[PET-MAD-S 1.6 (machine-learned potential)] W2Co2CuAl3 (Pmmm), at 12 GPa: atomic volume = 12 Å^3/atom
[DFT (PBE)] ordered Ga0.75Al0.25As (P-4m2): atomic volume = 24 Å^3/atom